Task: estimate the rSCAN result for Mg3Al2Se6 [R3, No. 146].
Answer: volume per atom 26.4 Å^3/atom

Q: What does GAM give for Ba4GeBr10 [I4/m, No. 87]?
A: The volume per atom is 38.5 Å^3/atom.

Q: What does LDA give for Bi2AsSeCl [I-4m2, No. 119] (under 1 GPa)?
A: The calculated Eg is 0.00 eV.

Q: What does r2SCAN+rVV10 give for TiNi3Au2 [Cmmm, No. 65] (at the lattice parameters of TiPd3Au2)?
A: The DOS near EF (about ±0.2 eV) is 0.600 states/eV per atom.

Task: estimate the r²SCAN result for Ir6Pt [C2/m, No. 12].
Answer: Debye temperature from elastic constants 419.4 K

Task: estimate the PBEsol result for Y2CuAgSe4 [Pm, No. 6] (+1.2% isotropic strain within the (001) plane).
Answer: reciprocal of the direction-averaged inverse hole effective mass 0.372 m_0, ΔE vs. the undeformed cell 2.170 meV per atom and avg. in-plane stress (+ = tension) 1.263 GPa

Q: What does WC give for Cs6O2ClBr [Cmmm, No. 65] (remark: doubtful: it includes the strain energy of another functional's geometry)?
A: The enthalpy of formation is -1.40 eV atom⁻¹.

Task: estimate the RPA@r2SCAN result for HfTa2VC3 [R3m, No. 160].
Answer: enthalpy of formation -0.67 eV atom⁻¹